Nb3PdPt6Au2 [Cm] by r²SCAN → density 16.83 g/cm³, states at Fermi level 0.48 per eV per atom
ScTi2VO6 [R3] by r²SCAN → density 4.46 g/cm³, energy above competing phases 25 meV/atom, cohesive energy 6.74 eV/atom
KZr6Te2 [I4/mmm] by r2SCAN+rVV10 → density 6.18 g/cm³, energy above competing phases 76 meV/atom, cohesive energy 5.17 eV/atom, states at Fermi level 1.02 per eV per atom
Mg5Ni3Ta4O18 [P3] by r2SCAN+U → density 6.77 g/cm³, energy above competing phases 13 meV/atom
Hf2In2N [P6_3/mmc] by r2SCAN+rVV10 → density 10.81 g/cm³, cohesive energy 5.63 eV/atom, states at Fermi level 0.372 per eV per atom
Zr31SbO64 [I-4m2] by r²SCAN → density 6.06 g/cm³, energy above competing phases 38 meV/atom, cohesive energy 7.39 eV/atom
Sr10Nb6O25 [P-6] by r2SCAN+rVV10 → density 4.32 g/cm³, energy above competing phases 108 meV/atom, cohesive energy 6.35 eV/atom
PoO2 [Fm-3m] by r2SCAN+U → density 9.87 g/cm³; vs lab value: density 8.96 g/cm³